| formula | case | functional | remark | result |
|---|---|---|---|---|
| polar orthorhombic (Pca21) HfO2 with Pb on 6.25% of the cation sites and compensating vacancies on 3.12% of the O sites | stress-free, one quasi-random Hf30Pb2O62 cell | DFT-LDA | - | mean static dielectric constant at fixed strain 22.1; static relative permittivity εr along the long axis a at constant strain 20.5; low-frequency dielectric constant along [010], clamped cell 23.0; static dielectric constant parallel to the polarization axis c at constant strain 22.8 |
| polar Pca2₁ phase of Hf0.5Zr0.5O2 with 6.25 cat.% Lu and compensating vacancies on 1.56% of O sites | (111) film at -2% biaxial strain, one quasi-random Hf15Zr15Lu2O63 cell | DFT (PBEsol) | not checked against measurements | mean static dielectric constant at fixed strain 22.9; ε⊥ (static, normal to the film plane, fixed strain) 23.6; one third of the trace of the optical dielectric tensor 5.26; static relative permittivity εr along the long axis a at constant strain 19.9; low-frequency dielectric constant along [010], clamped cell 24.2; static dielectric constant parallel to the polarization axis c at constant strain 24.5 |
| P21/c monoclinic phase of HfO2 with Mn dopants at 3.12% of cation sites and charge-neutralizing O vacancies at 1.56% of sites | stress-free, one quasi-random Hf31MnO63 cell | HSE06 hybrid DFT | - | mean static dielectric constant at fixed strain 16.8; lowest principal clamped static permittivity ε^S 14.4; median principal value of the static relative permittivity tensor, constant strain 17.4; ε_max^S (static, largest principal value) 18.6 |
| (001)-oriented TiO2/ZrO2 superlattice in the rutile structure | 5 and 1 cation planes in turn, stress-free, space group Cmcm, the ideal rutile cell's axes a ≤ b, single domain at 0 K and fixed strain | DFT-LDA | the same calculation in r2SCAN+rVV10 missed its lab check; the rutile cell can't hold a distortion that may lower it; functionals disagree over twofold along one direction; undoped rutile TiO2 comes out much too soft | mean static relative permittivity 198; static k value (out of plane) 372; static relative permittivity along the a axis 111; total (electronic + ionic) dielectric constant along b 111; c-axis static κ 372 |
| polar orthorhombic (Pca21) Hf0.5Zr0.5O2 with Ge on 6.25% of the cation sites | (001) film at -1% biaxial strain, one quasi-random Hf15Zr15Ge2O64 cell | r2SCAN meta-GGA | not checked against measurements | mean static dielectric constant at fixed strain 23.9; ε⊥ (static, normal to the film plane, fixed strain) 26.9; one third of the trace of the optical dielectric tensor 4.83; static relative permittivity εr along the long axis a at constant strain 19.3; low-frequency dielectric constant along [010], clamped cell 25.6; static dielectric constant parallel to the polarization axis c at constant strain 26.9 |
| monoclinic (P21/c) ZrO2 with Ca on 3.12% of the cation sites and Ta on 6.25% of the cation sites | stress-free, one quasi-random Zr29Ta2CaO64 cell | r²SCAN+rVV10 | - | mean static dielectric constant at fixed strain 20.2; lowest principal clamped static permittivity ε^S 16.2; median principal value of the static relative permittivity tensor, constant strain 21.3; ε_max^S (static, largest principal value) 23.0 |
| tetragonal (P42/nmc) HfO2:Mg with Mg at a cation-site fraction of 6.25% and compensating V_O at an O-site fraction of 3.12% | stress-free, one quasi-random Hf30Mg2O62 cell | r2SCAN meta-GGA | the same calculation in r2SCAN+rVV10 missed its lab check; the tetragonal cell is distorted, and is tetragonal only on average | mean static dielectric constant at fixed strain 40.0; lowest principal clamped static permittivity ε^S 19.3; median principal value of the static relative permittivity tensor, constant strain 32.5; ε_max^S (static, largest principal value) 68.2 |
| tetragonal (P42/nmc) ZrO2:Ca with Ca at a cation-site fraction of 9.38% and compensating V_O at an O-site fraction of 4.69% | stress-free, one quasi-random Zr29Ca3O61 cell | r2SCAN meta-GGA | the same calculation in r2SCAN+rVV10 missed its lab check; the tetragonal cell is distorted, and is tetragonal only on average | mean static dielectric constant at fixed strain 37.6; lowest principal clamped static permittivity ε^S 27.6; median principal value of the static relative permittivity tensor, constant strain 37.7; ε_max^S (static, largest principal value) 47.7 |
| tetragonal (P42/nmc) HfO2 doped with 6.25 at.% C (cation basis) | stress-free, one quasi-random Hf30C2O64 cell | DFT-LDA | the same calculation in r2SCAN+rVV10 missed its lab check; the tetragonal cell is distorted, and is tetragonal only on average; the cell is held, and may deform if free | mean static dielectric constant at fixed strain 26.6; lowest principal clamped static permittivity ε^S 21.7; median principal value of the static relative permittivity tensor, constant strain 26.2; ε_max^S (static, largest principal value) 31.8 |
| GdScO3 (perovskite) | (001) film at 0% biaxial strain, space group Pnma, pseudocubic axes a ≤ b, single domain at 0 K and fixed strain | r²SCAN+rVV10 with PBEsol's Born charges and ε∞ | not checked against measurements; functionals give different space groups | mean static relative permittivity 24.5; static relative permittivity along the film normal 23.3; static relative permittivity along the a axis 23.1; total (electronic + ionic) dielectric constant along b 27.1; c-axis static κ 23.2 |
| anatase TiO2 with 7 Sn for Ti in 8 formula units | one quasi-random cell, stress-free, space group P-42m, the ideal anatase cell's axes a ≤ b, single domain at 0 K and fixed strain | DFT (PBEsol) | the same calculation in r2SCAN+rVV10 missed its lab check | mean static relative permittivity 11.8; static relative permittivity along the a axis 12.9; total (electronic + ionic) dielectric constant along b 12.9; c-axis static κ 9.69 |
| tetragonal polymorph of ZrO2 (P42/nmc) with 12.5% of its cation sites taken by La and 12.5% by Nb | stress-free, one quasi-random Zr24La4Nb4O64 cell | DFT (PBEsol) | the same calculation in r2SCAN+rVV10 missed its lab check; the tetragonal cell is distorted, and is tetragonal only on average | mean static dielectric constant at fixed strain 38.9; lowest principal clamped static permittivity ε^S 26.6; median principal value of the static relative permittivity tensor, constant strain 44.0; ε_max^S (static, largest principal value) 46.1 |
| tetragonal (P42/nmc) Hf0.5Zr0.5O2:Ba with Ba at a cation-site fraction of 3.12% and compensating V_O at an O-site fraction of 1.56% | clamped to the polar phase's (111) plane at +2% biaxial strain, in its own lowest orientation, one quasi-random Zr16Hf15BaO63 cell | DFT (PBEsol) | the same calculation in r2SCAN+rVV10 missed its lab check; the tetragonal cell is distorted, and is tetragonal only on average | mean static dielectric constant at fixed strain 32.2; out-of-plane static permittivity at fixed strain, fourfold axis about 55° from the film normal 27.1; lowest principal clamped static permittivity ε^S 26.7; median principal value of the static relative permittivity tensor, constant strain 27.7; ε_max^S (static, largest principal value) 42.2 |
| tetragonal (P42/nmc) HfO2 doped with 6.25 at.% Si (cation basis) | clamped to the polar phase's (001) plane at -3% biaxial strain, in its own lowest orientation, one quasi-random Hf30Si2O64 cell | DFT-LDA | the same calculation in r2SCAN+rVV10 missed its lab check; the tetragonal cell is distorted, and is tetragonal only on average | mean static dielectric constant at fixed strain 28.6; total (electronic + ionic) out-of-plane dielectric constant at fixed strain, with the fourfold axis normal to the film 20.9; lowest principal clamped static permittivity ε^S 18.5; median principal value of the static relative permittivity tensor, constant strain 27.1; ε_max^S (static, largest principal value) 40.3 |
| tetragonal (P42/nmc) HfO2 doped with 12.5 at.% Ti (cation basis) | stress-free, one quasi-random Hf28Ti4O64 cell | r²SCAN+rVV10 | this method missed its lab check; the tetragonal cell is distorted, and is tetragonal only on average; the cell is held, and may deform if free; linear only in small fields; the atoms moved further after the cell was relaxed, which leaves some stress | mean static dielectric constant at fixed strain 49.9; lowest principal clamped static permittivity ε^S 18.8; median principal value of the static relative permittivity tensor, constant strain 56.2; ε_max^S (static, largest principal value) 74.8 |
| rutile TiO2 with 2 Ga for Ti and 1 O vacancy in 8 formula units | lowest arrangement found, stress-free, space group P1, the ideal rutile cell's axes a ≤ b, single domain at 0 K and fixed strain | DFT (PBEsol) | the same calculation in r2SCAN+rVV10 missed its lab check; functionals disagree on whether it's polar; the cell is polar, so this may be a frozen ferroelectric's response; undoped rutile TiO2 comes out much too soft | mean static relative permittivity 94.2; static relative permittivity along the a axis 95.6; total (electronic + ionic) dielectric constant along b 128; c-axis static κ 59.2 |
| monoclinic (P21/c) Hf0.5Zr0.5O2 with Ge on 3.12% of the cation sites and uncompensated vacancies on 3.12% of the O sites | stress-free, one quasi-random Zr16Hf15GeO62 cell | r²SCAN+rVV10 | not checked against measurements | mean static dielectric constant at fixed strain 18.6; one third of the trace of the optical dielectric tensor 4.89; lowest principal clamped static permittivity ε^S 15.3; median principal value of the static relative permittivity tensor, constant strain 19.2; ε_max^S (static, largest principal value) 21.3 |
| monoclinic (P21/c) ZrO2 with Ba on 6.25% of the cation sites and compensating vacancies on 3.12% of the O sites | stress-free, one quasi-random Zr30Ba2O62 cell | HSE06 hybrid DFT | - | mean static dielectric constant at fixed strain 20.3; lowest principal clamped static permittivity ε^S 17.4; median principal value of the static relative permittivity tensor, constant strain 21.7; ε_max^S (static, largest principal value) 21.8 |
| monoclinic HfO2 (P21/c) | stress-free | r²SCAN+rVV10 | - | mean static dielectric constant at fixed strain 17.3; lowest principal clamped static permittivity ε^S 14.2; median principal value of the static relative permittivity tensor, constant strain 18.0; ε_max^S (static, largest principal value) 19.7 |
| P21/c monoclinic phase of HfO2 with Ca dopants at 3.12% of cation sites and charge-neutralizing O vacancies at 1.56% of sites | clamped to the polar phase's (111) plane at +1% biaxial strain, in its own lowest orientation, one quasi-random Hf31CaO63 cell | r²SCAN+rVV10 | not checked against measurements | mean static dielectric constant at fixed strain 18.2; static permittivity normal to the film at fixed strain, with its long axis at about 55° to the film's normal, its twofold axis at about 55° to the film's normal and the normal within its obtuse angle 19.8; one third of the trace of the optical dielectric tensor 4.68; lowest principal clamped static permittivity ε^S 15.9; median principal value of the static relative permittivity tensor, constant strain 18.6; ε_max^S (static, largest principal value) 20.0 |
| P21/c monoclinic phase of HfO2 with Y dopants at 18.8% of cation sites and charge-neutralizing O vacancies at 4.69% of sites | stress-free, one quasi-random Hf26Y6O61 cell | r2SCAN meta-GGA | - | mean static dielectric constant at fixed strain 17.0; lowest principal clamped static permittivity ε^S 15.1; median principal value of the static relative permittivity tensor, constant strain 17.5; ε_max^S (static, largest principal value) 18.4 |
| P21/c HfO2 with 12.5% of the cations replaced by Ce | clamped to the polar phase's (111) plane at +2% biaxial strain, in its own lowest orientation, one quasi-random Hf28Ce4O64 cell | r²SCAN+rVV10 | not checked against measurements | mean static dielectric constant at fixed strain 20.7; static permittivity normal to the film at fixed strain, with its long axis at about 55° to the film's normal, its twofold axis at about 55° to the film's normal and the normal within its obtuse angle 21.7; one third of the trace of the optical dielectric tensor 5.01; lowest principal clamped static permittivity ε^S 18.2; median principal value of the static relative permittivity tensor, constant strain 21.3; ε_max^S (static, largest principal value) 22.6 |
| P21/c ZrO2 with 6.25% of the cations replaced by Ti | clamped to the polar phase's (001) plane at -2% biaxial strain, in its own lowest orientation, one quasi-random Zr30Ti2O64 cell | r²SCAN+rVV10 | not checked against measurements | mean static dielectric constant at fixed strain 20.1; static κ normal to the film at fixed strain, long axis out-of-plane, 2-fold axis in-plane 16.6; one third of the trace of the optical dielectric tensor 5.03; lowest principal clamped static permittivity ε^S 16.3; median principal value of the static relative permittivity tensor, constant strain 21.5; ε_max^S (static, largest principal value) 22.5 |
| tetragonal (P42/nmc) HfO2 with Sc on 9.38% of the cation sites and P on 9.38% of the cation sites | stress-free, one quasi-random Hf26Sc3P3O64 cell | r2SCAN meta-GGA | the same calculation in r2SCAN+rVV10 missed its lab check; the tetragonal cell is distorted, and is tetragonal only on average; the cell is held, and may deform if free | mean static dielectric constant at fixed strain 32.8; lowest principal clamped static permittivity ε^S 22.9; median principal value of the static relative permittivity tensor, constant strain 33.9; ε_max^S (static, largest principal value) 41.7 |
| polar Pca2₁ phase of ZrO2 with 3.12 cat.% Zn and compensating vacancies on 1.56% of O sites | (111) film at -2% biaxial strain, one quasi-random Zr31ZnO63 cell | DFT (PBEsol) | not checked against measurements | mean static dielectric constant at fixed strain 25.6; ε⊥ (static, normal to the film plane, fixed strain) 26.9; one third of the trace of the optical dielectric tensor 5.47; static relative permittivity εr along the long axis a at constant strain 21.4; low-frequency dielectric constant along [010], clamped cell 26.5; static dielectric constant parallel to the polarization axis c at constant strain 28.7 |
| monoclinic (P21/c) HfO2 with Zr on 25% of cation sites, the dopants filling adjacent cation planes in turn, normal to the polar phase's b axis | stress-free, Hf24Zr8O64 cell | r²SCAN+rVV10 | - | mean static dielectric constant at fixed strain 17.9; lowest principal clamped static permittivity ε^S 14.7; median principal value of the static relative permittivity tensor, constant strain 18.6; ε_max^S (static, largest principal value) 20.4 |
| Pb/Ta co-substituted anatase TiO2 with 1 Pb and 2 Ta on the Ti sublattice per 8 f.u. | lowest arrangement found, stress-free, space group P2, the ideal anatase cell's axes a ≤ b, single domain at 0 K and fixed strain | r²SCAN+rVV10 with PBEsol's Born charges and ε∞ | this method missed its lab check; functionals disagree on how polar it is | mean static relative permittivity 34.8; static relative permittivity along the a axis 39.5; total (electronic + ionic) dielectric constant along b 39.5; c-axis static κ 25.4 |
| perovskite SrTiO3 with 5 Zr for Ti in 8 formula units | one quasi-random cell, stress-free, space group P1, pseudocubic axes a ≤ b ≤ c, single domain at 0 K and fixed strain | r²SCAN+rVV10 with PBEsol's Born charges and ε∞ | this method missed its lab check; the cell is polar, so this may be a frozen ferroelectric's response; omits the quantum motion that keeps real SrTiO3 non-polar | mean static relative permittivity 55.5; static relative permittivity along the a axis 48.2; total (electronic + ionic) dielectric constant along b 52.4; c-axis static κ 65.9 |
| polar orthorhombic (Pca21) HfO2 with Ce on 6.25% of the cation sites | (111) film at 0% biaxial strain, one quasi-random Hf30Ce2O64 cell | r²SCAN+rVV10 | not checked against measurements | mean static dielectric constant at fixed strain 22.2; ε⊥ (static, normal to the film plane, fixed strain) 22.3; one third of the trace of the optical dielectric tensor 4.88; static relative permittivity εr along the long axis a at constant strain 19.7; low-frequency dielectric constant along [010], clamped cell 24.0; static dielectric constant parallel to the polarization axis c at constant strain 22.9 |
| perovskite (CaTiO3)_8 cell with Sc occupying 1 and Ta occupying 1 of the Ti positions | lowest arrangement found, stress-free, space group P1, pseudocubic axes a ≤ b ≤ c, single domain at 0 K and fixed strain | DFT-LDA | the same calculation in r2SCAN+rVV10 missed its lab check; the cell is polar, so this may be a frozen ferroelectric's response; r2SCAN+rVV10 overestimates undoped CaTiO3's permittivity | mean static relative permittivity 161; static relative permittivity along the a axis 141; total (electronic + ionic) dielectric constant along b 187; c-axis static κ 155 |
| monoclinic (P21/c) ZrO2 with Al on 12.5% of the cation sites and compensating vacancies on 3.12% of the O sites, with the dopants filling adjacent cation planes in turn, normal to the polar phase's a axis | stress-free, Zr28Al4O62 cell | DFT (PBEsol) | - | mean static dielectric constant at fixed strain 19.8; lowest principal clamped static permittivity ε^S 16.4; median principal value of the static relative permittivity tensor, constant strain 20.7; ε_max^S (static, largest principal value) 22.3 |
| polar Pca2₁ phase of Hf0.5Zr0.5O2 with 3.12 cat.% Be and compensating vacancies on 1.56% of O sites | (111) film at +2% biaxial strain, one quasi-random Zr16Hf15BeO63 cell | DFT-LDA | not checked against measurements | mean static dielectric constant at fixed strain 25.1; ε⊥ (static, normal to the film plane, fixed strain) 24.9; one third of the trace of the optical dielectric tensor 5.22; static relative permittivity εr along the long axis a at constant strain 21.0; low-frequency dielectric constant along [010], clamped cell 27.7; static dielectric constant parallel to the polarization axis c at constant strain 26.6 |